- Pb2InBr5 (I4/mcm): a fit to the RPA's screening (on r²SCAN's bands) range-separation parameter μ 1.18 Å⁻¹